DFT results

We ran r2SCAN+rVV10 on monoclinic Nb2CrTe6 [C2/m, No. 12] and found that its electric field gradient (EFG) Vzz at chromium nuclei is 1.36 ×10²¹ V/m², its asymmetry parameter η of the Cr EFG tensor is 0.18, its magnitude of the Cr quadrupole coupling constant is 4.95 MHz, its position of the highest-frequency peak in the chromium NQR spectrum is 2.49 MHz, its electric field gradient (EFG) Vzz at niobium nuclei is 5.39 ×10²¹ V/m² and its asymmetry parameter η of the Nb EFG tensor is 0.96. When orthorhombic Ga6V2Ti3 [Pmmn, No. 59] is calculated with r²SCAN, the electric field gradient (EFG) Vzz at vanadium nuclei is 4.69 ×10²¹ V/m², the asymmetry parameter η of the V EFG tensor is 0.71, the magnitude of the V quadrupole coupling constant is 5.90 MHz and the position of the highest-frequency peak in the vanadium NQR spectrum is 1.20 MHz. We ran r²SCAN on hexagonal YEuSi4N7 [P63mc, No. 186] and found that its electric field gradient (EFG) Vzz at europium nuclei is 0.47 ×10²¹ V/m², its asymmetry parameter η of the Eu EFG tensor is 0.00, its magnitude of the Eu quadrupole coupling constant is 10.3 MHz, its position of the highest-frequency peak in the europium NQR spectrum is 3.09 MHz, its electric field gradient (EFG) Vzz at yttrium nuclei is -1.57 ×10²¹ V/m² and its asymmetry parameter η of the Y EFG tensor is 0.00. We ran r²SCAN on hexagonal titanium monoantimonide (TiSb) [P63/mmc, No. 194] and found that its electric field gradient (EFG) Vzz at titanium nuclei is -1.83 ×10²¹ V/m², its asymmetry parameter η of the Ti EFG tensor is 0.00, its magnitude of the Ti quadrupole coupling constant is 10.9 MHz and its position of the highest-frequency peak in the titanium NQR spectrum is 2.34 MHz. We ran r²SCAN on tetragonal Sn4FeMn [I422, No. 97] and found that its electric field gradient (EFG) Vzz at manganese nuclei is -4.10 ×10²¹ V/m², its asymmetry parameter η of the Mn EFG tensor is 0.09, its magnitude of the Mn quadrupole coupling constant is 32.7 MHz, its position of the highest-frequency peak in the manganese NQR spectrum is 9.80 MHz, its electric field gradient (EFG) Vzz at iron nuclei is -4.03 ×10²¹ V/m² and its asymmetry parameter η of the Fe EFG tensor is 0.21. When rhombohedral SnIn2ZnO6 [R3, No. 146] is calculated with r²SCAN, the electric field gradient (EFG) Vzz at zinc nuclei is 3.51 ×10²¹ V/m², the asymmetry parameter η of the Zn EFG tensor is 0.00, the magnitude of the Zn quadrupole coupling constant is 10.4 MHz, the position of the highest-frequency peak in the zinc NQR spectrum is 3.11 MHz, the electric field gradient (EFG) Vzz at tin nuclei is 3.23 ×10²¹ V/m² and the asymmetry parameter η of the Sn EFG tensor is 0.00. We ran r2SCAN+U on rhombohedral HfMn3Ba4O12 [R-3m, No. 166] and found that its electric field gradient (EFG) Vzz at hafnium nuclei is 4.69 ×10²¹ V/m², its asymmetry parameter η of the Hf EFG tensor is 0.00, its magnitude of the Hf quadrupole coupling constant is 382 MHz and its position of the highest-frequency peak in the hafnium NQR spectrum is 81.9 MHz. When monoclinic Sn5CaSe6 [C2/m, No. 12] is calculated with r2SCAN+rVV10, the electric field gradient (EFG) Vzz at calcium nuclei is 0.32 ×10²¹ V/m², the asymmetry parameter η of the Ca EFG tensor is 0.12, the magnitude of the Ca quadrupole coupling constant is 0.312 MHz and the position of the highest-frequency peak in the calcium NQR spectrum is 0.067 MHz. We ran r²SCAN on tetragonal Mo14WNb [P4/mmm, No. 123] and found that its electric field gradient (EFG) Vzz at niobium nuclei is -0.43 ×10²¹ V/m², its asymmetry parameter η of the Nb EFG tensor is 0.00, its magnitude of the Nb quadrupole coupling constant is 3.29 MHz and its position of the highest-frequency peak in the niobium NQR spectrum is 0.548 MHz. We ran r2SCAN+rVV10 on orthorhombic C5H6NO3P [Pna21, No. 33] and found that its electric field gradient (EFG) Vzz at phosphorus nuclei is -3.49 ×10²¹ V/m², its asymmetry parameter η of the P EFG tensor is 0.95, its electric field gradient (EFG) Vzz at nitrogen nuclei is -2.99 ×10²¹ V/m², its asymmetry parameter η of the N EFG tensor is 0.52, its magnitude of the N quadrupole coupling constant is 1.48 MHz and its position of the highest-frequency peak in the nitrogen NQR spectrum is 1.30 MHz. We ran r²SCAN on tetragonal Al2Au2La [I4/mmm, No. 139] and found that its electric field gradient (EFG) Vzz at lanthanum nuclei is 9.76 ×10²¹ V/m², its asymmetry parameter η of the La EFG tensor is 0.00, its magnitude of the La quadrupole coupling constant is 48.6 MHz, its position of the highest-frequency peak in the lanthanum NQR spectrum is 10.4 MHz, its electric field gradient (EFG) Vzz at aluminum nuclei is -1.00 ×10²¹ V/m² and its asymmetry parameter η of the Al EFG tensor is 0.00. When tetragonal InBaGeF [P4/nmm, No. 129] is calculated with r2SCAN+rVV10, the electric field gradient (EFG) Vzz at barium nuclei is 4.64 ×10²¹ V/m², the asymmetry parameter η of the Ba EFG tensor is 0.00, the magnitude of the Ba quadrupole coupling constant is 26.5 MHz, the position of the highest-frequency peak in the barium NQR spectrum is 13.2 MHz, the electric field gradient (EFG) Vzz at indium nuclei is -5.40 ×10²¹ V/m² and the asymmetry parameter η of the In EFG tensor is 0.00. We ran r²SCAN on Rh2AgSn4 [R-3m] and found that its electric field gradient (EFG) Vzz at rhodium nuclei is -2.48 ×10²¹ V/m², its asymmetry parameter η of the Rh EFG tensor is 0.00, its electric field gradient (EFG) Vzz at silver nuclei is -12.6 ×10²¹ V/m² and its asymmetry parameter η of the Ag EFG tensor is 0.00. When cubic Mg23Y6Te [Fm-3m, No. 225] is calculated with r²SCAN, the electric field gradient (EFG) Vzz at yttrium nuclei is 2.05 ×10²¹ V/m², the asymmetry parameter η of the Y EFG tensor is 0.00 and the electric field gradient (EFG) Vzz at tellurium nuclei is 0.00 ×10²¹ V/m². We ran r2SCAN+rVV10 on monoclinic lithium guanidinate (CH4LiN3) [P21/c, No. 14] and found that its electric field gradient (EFG) Vzz at lithium nuclei is 0.07 ×10²¹ V/m², its asymmetry parameter η of the Li EFG tensor is 0.63, its magnitude of the Li quadrupole coupling constant is 0.068 MHz, its position of the highest-frequency peak in the lithium NQR spectrum is 0.036 MHz, its electric field gradient (EFG) Vzz at carbon nuclei is 3.20 ×10²¹ V/m² and its asymmetry parameter η of the C EFG tensor is 0.70. When tetragonal lead(IV) sulfide (PbS2) [I4/mcm, No. 140] is calculated with r²SCAN, the electric field gradient (EFG) Vzz at lead nuclei is 2.61 ×10²¹ V/m², the asymmetry parameter η of the Pb EFG tensor is 0.00, the electric field gradient (EFG) Vzz at sulfur nuclei is 23.2 ×10²¹ V/m², the asymmetry parameter η of the S EFG tensor is 0.02, the magnitude of the S quadrupole coupling constant is 39.0 MHz and the position of the highest-frequency peak in the sulfur NQR spectrum is 19.5 MHz.